Crystal & Space group & Method & Reflectance (450 nm) [%] & Reflectance (550 nm) [%] & Reflectance (633 nm) [%] & Reflectance (650 nm) [%] \\
\hline
cubic Sc$_2$AuGa & Fm$\bar{3}$m, cubic & DFT-r2SCAN & 43 & 42 & 40 & 41 \\